Formula & Space group & Case & Method & Remark & Result \\
\hline
sinoite (disilicon dinitride oxide) & - & Ni$_{i}$ & DD-RSH-CAM & a lower state may be missing; less sure for a partly filled d or f shell; a charge may not be stable; the carriers may be the host's own; the host's gap may be too wide; this method missed its lab check & (2−/3−) charge transition level above the VBM 7.98 eV; (2−/3−) charge transition level below the CBM 0.13 eV \\
AlN(0001), with three F for every four top Al atoms & - & etch step *AlF2 + HF(g) → *AlF2-F + H (on 1 N) (HF splitting its H-F bond), in-plane cell area of 1.00 nm² & r2SCAN+rVV10 & the polar slab has an unscreened field; charges from the smooth valence density & Bader charge on the reacting N in the TS -2.30 e; Bader charge on the reacting Al in the TS 2.46 e; Bader charge on the reacting F in the TS -0.79 e; Bader charge on the reacting H in the TS 0.65 e \\
SiO$_{2}$ on a Si(001) substrate (model #2) & - & Si dangling bond (backed by three Si, a model of the Pb1 centre) near the interface, 1.1 Å into the Si from interface 2, total charge -1, reaction: Si-H + H in a bond of the channel → bare Si + H2 & r2SCAN + harmonic transition-state theory & one path at one site in one model; the bonds that change differ from those named; only H's modes are counted; no tunnelling; the same calculation in HSE06 missed its lab check & forward kinetic isotope effect, k$_{H}$/k$_{D}$, at 125 °C 3.0; forward kinetic isotope effect, k$_{H}$/k$_{D}$, at 400 °C 2.0; reverse H/D kinetic isotope effect at 125 °C 3.9; reverse H/D kinetic isotope effect at 400 °C 2.7 \\
TaB & Cmcm & - & r²SCAN & not checked against measurements & ballistic conductance per unit area across the (111) plane 0.496 ×10¹⁵ S/m²; orientation-averaged ballistic conductance per unit area 0.517 ×10¹⁵ S/m² \\
CH3NCH2 adsorbed on Al-terminated RuAl(100) & - & - & RPBE//rev-vdW-DF2 & the same calculation in rev-vdW-DF2 missed its lab check & ΔE$_{ads}$ (negative for stable adsorption) -0.91 eV; energy of formation from CH$_{4}$(g), NH$_{3}$(g) and H$_{2}$(g) 2.41 eV \\
gas-phase reaction Sr(acac)2 → Sr(acac) + acac & - & acac: acetylacetonato & a collision-limit estimate on ωB97M-V//PBE0-D3(BJ) & not checked against measurements & log10 of an upper bound on the high-pressure rate constant in s⁻¹ at 200 °C -34.3; log10 of an upper bound on the high-pressure rate constant in s⁻¹ at 300 °C -24.7; log10 of an upper bound on the high-pressure rate constant in s⁻¹ at 400 °C -18.0 \\
WF$_{5}$* on W(110) & - & - & detailed balance with unit sticking on r2SCAN+rVV10//rev-vdW-DF2 & the same calculation in rev-vdW-DF2 missed its lab check on binding energies & log10(k$_{d}$/s⁻¹) for desorption at 200 °C -26.4; log10(k$_{d}$/s⁻¹) for desorption at 300 °C -18.5; log10(k$_{d}$/s⁻¹) for desorption at 400 °C -12.9 \\
amorphous In-Ga mixed oxide with a molar In-to-Ga ratio of 2:1 & - & O atom (bonded to 5 In at 2.23 to 2.39 Å), sample 2, generated by quenching, no defect introduced & r²SCAN & such values missed their lab check; a learned potential made the glass & ¹⁷O quadrupolar coupling constant C_Q -2.27 MHz; η$_{Q}$ 0.61 \\